| compound | space group | system | functional | DOS near E<sub>F</sub> (about ±0.4 eV) [states/eV per atom] | DOS spin polarization near E<sub>F</sub> [%] | total spin moment per cell [Bohr magnetons] | maximum atom-resolved spin moment [Bohr magnetons] |
|---|---|---|---|---|---|---|---|
| Fe5Co2Ni | I4/mmm | neutral Ni vacancy, 32-atom cell | AM05 | 0.831 | -50.48 | 68.55 | 2.701 |